formula & symmetry & method & remark & energy of mixing from Ba4LaO5 and Ba4YO5 in the I4 structure [meV/atom] \\
\hline
Ba$_8$LaO$_{10}$Y & P4, no. 75 & WC & doubtful: it includes the strain energy of another functional's geometry & -0.634 \\